Calculated properties

When Mo(C6H6)2 adsorbed on a full inhibitor layer of aniline (bound by aniline → C6H6N* + ½ H2; 4.5 per nm²), less one molecule per cell, on bare TiN(100) surface (surface cell area 1.78 nm², p = 10 Pa) is calculated with transition-state theory on rev-vdW-DF2//r2SCAN+rVV10 (remark: not checked against measurements; a structure isn't fully relaxed; with estimated vibrations), the log10 of the equilibrium fractional coverage by the intact molecule, ignoring reactions (250 °C) is -7.4.
We ran transition-state theory on r2SCAN+rVV10 on bis(ethylcyclopentadienyl)ruthenium adsorbed on a full inhibitor layer of HCOOH (bound by HCOOH → CHO2* + ½ H2; 7.6 per nm²), less one molecule per cell, on clean Ru(0001) (surface cell area 1.57 nm², p = 10 Pa) (remark: not checked against measurements; with estimated vibrations) and found that its log10 of the equilibrium fractional coverage by the intact molecule, ignoring reactions (250 °C) is -6.6.
We ran transition-state theory on rev-vdW-DF2//r2SCAN+rVV10 on pentakis(dimethylamido)tantalum adsorbed on a full inhibitor layer of (dimethylamino)trimethylsilane (bound by SiMe3(NMe2) + H* → SiC3H9* + C2H7N; 0.7 per nm²) on methyl-functionalized amorphous SiO2 (model of SiOCH) with 2.8 Si-CH3/nm² and 1.4 OH/nm² (surface cell area 1.45 nm², p = 10 Pa) (remark: not checked against measurements; one patch of a glass that a learned potential made; the slab may have a lower form; with estimated vibrations) and found that its log10 of the equilibrium fractional coverage by the intact molecule, ignoring reactions (250 °C) is -10.0.
When (cyclopentadienyl)tris(dimethylamido)hafnium adsorbed on a full inhibitor layer of hexafluoroacetylacetone (enol) (bound by Hhfac → C5HO2F6* + ½ H2; 2.7 per nm²), less one molecule per cell, on bare Cu(111) (1.48 nm² cell, gas at 10 Pa) is calculated with transition-state theory on rev-vdW-DF2//r2SCAN+rVV10 (remark: not checked against measurements; the inhibitors move aside, over an unknown barrier; with estimated vibrations), the log10 of the equilibrium fractional coverage by the intact molecule, ignoring reactions (250 °C) is -7.4.
We ran transition-state theory on optB88-vdW//r2SCAN+rVV10 on tetrakis(dimethylamido)hafnium adsorbed on a full inhibitor layer of dichlorodimethylsilane (bound by SiMe2Cl2 + H* → SiC2H6Cl* + HCl; 2.6 per nm²) on a-Si3N4 with 4.3 NH2/nm² and 4.3 NH/nm² (surface cell area 1.16 nm², p = 10 Pa) (remark: not checked against measurements; one patch of a glass that a learned potential made; the slab has a lower form; with estimated vibrations) and found that its log10 of the equilibrium fractional coverage by the intact molecule, ignoring reactions (250 °C) is -6.2.
When bis(tert-butylimido)bis(dimethylamido)molybdenum adsorbed on a full inhibitor layer of (dimethylamino)trimethylsilane (bound by SiMe3(NMe2) → SiC5H14N* + ½ H2; 2.0 per nm²), less one molecule per cell, on clean Mo(110) (surface cell area 1.54 nm², p = 10 Pa) is calculated with transition-state theory on r2SCAN+rVV10 (remark: not checked against measurements; with estimated vibrations), the log10 of the equilibrium fractional coverage by the intact molecule, ignoring reactions (250 °C) is 0.0.
When hexafluoroacetylacetone (enol) adsorbed on amorphous HfO2 film surface with an areal OH density of 6.7/nm² (surface cell area 1.19 nm², p = 10 Pa) is calculated with transition-state theory on HSE06-D3(BJ)//r2SCAN+rVV10 (remark: not checked against measurements; one patch of a glass that a learned potential made), the log10 of the equilibrium fractional coverage by the intact molecule, ignoring reactions (250 °C) is -4.4.
When bis(dimethylamino)dimethylsilane adsorbed on amorphous WO3 slab with a surface OH density of 4.1 per nm², modeling the native oxide on tungsten (surface cell area 1.46 nm², p = 10 Pa) is calculated with transition-state theory on rev-vdW-DF2//r2SCAN+rVV10 (remark: not checked against measurements; one patch of a glass that a learned potential made), the log10 of the equilibrium fractional coverage by the intact molecule, ignoring reactions (250 °C) is -8.2.
We ran transition-state theory on optB88-vdW//r2SCAN+rVV10 on H2 adsorbed on a full inhibitor layer of butylphosphonic acid (bound by BuPO3H2 → PC4H10O3* + ½ H2; 5.4 per nm²) on bare W(110) (1.48 nm² cell, gas at 10 Pa) (remark: r2SCAN+rVV10 missed its lab check on layers' densities and losses) and found that its log10 of the equilibrium fractional coverage by the intact molecule, ignoring reactions (250 °C) is -12.0.
When tricarbonyl(trimethylenemethane)ruthenium adsorbed on clean Pt(111) (surface cell area 1.07 nm², p = 10 Pa) is calculated with transition-state theory on r2SCAN+rVV10 (remark: its electronic state is in doubt; the adsorbed molecule has a nearly broken bond), the log10 of the equilibrium fractional coverage by the intact molecule, ignoring reactions (250 °C) is 0.0.
We ran transition-state theory on rev-vdW-DF2//r2SCAN+rVV10 on bis(ethylcyclopentadienyl)ruthenium adsorbed on a full inhibitor layer of acetic acid (bound by AcOH + OH* → C2H3O2* + H2O; 5.6 per nm²), less one molecule per cell, on Cu2O(100) with bridging OH at an areal density of 5.6/nm², standing in for copper's native oxide (surface cell area 1.43 nm², p = 10 Pa) (remark: not checked against measurements; with estimated vibrations) and found that its log10 of the equilibrium fractional coverage by the intact molecule, ignoring reactions (250 °C) is -9.4.
We ran transition-state theory on HSE06-D3(BJ)//r2SCAN+rVV10 on TiCl4 adsorbed on a full inhibitor layer of bis(dimethylamino)dimethylsilane (bound by SiMe2(NMe2)2 + H* → SiC4H12N* + C2H7N; 2.0 per nm²) on amorphous TiO2 film surface with an areal OH density of 4.1/nm² (surface cell area 1.46 nm², p = 10 Pa) (remark: not checked against measurements; one patch of a glass that a learned potential made; with estimated vibrations) and found that its log10 of the equilibrium fractional coverage by the intact molecule, ignoring reactions (250 °C) is -5.7.
We ran transition-state theory on HSE06-D3(BJ)//r2SCAN+rVV10 on methylsilane adsorbed on Si(110):H with one Si–H bond per top-layer atom (surface cell area 1.25 nm², p = 10 Pa) (remark: not checked against measurements) and found that its log10 of the equilibrium fractional coverage by the intact molecule, ignoring reactions (250 °C) is -8.3.
When MoO2Cl2 adsorbed on a full inhibitor layer of CF3C2H4SH (bound by CF3C2H4SH + OH* → C3H4SF3* + H2O; 2.7 per nm²) on amorphous Al2O3 film surface with an areal OH density of 7.2/nm² (surface cell area 1.11 nm², p = 10 Pa) is calculated with transition-state theory on optB88-vdW//r2SCAN+rVV10 (remark: not checked against measurements; one patch of a glass that a learned potential made; the slab has a lower form; with estimated vibrations), the log10 of the equilibrium fractional coverage by the intact molecule, ignoring reactions (400 °C) is -3.5.
We ran transition-state theory on optB88-vdW//r2SCAN+rVV10 on HfCl4 adsorbed on a full inhibitor layer of butylphosphonic acid (bound by BuPO3H2 + OH* → PC4H10O3* + H2O; 4.5 per nm²) on hydroxylated monoclinic ZrO2(-111) with 4.5 bridging OH nm⁻² (surface cell area 1.33 nm², p = 10 Pa) (remark: not checked against measurements; the reference layer relaxed to a lower form; with estimated vibrations) and found that its log10 of the equilibrium fractional coverage by the intact molecule, ignoring reactions (250 °C) is -1.0.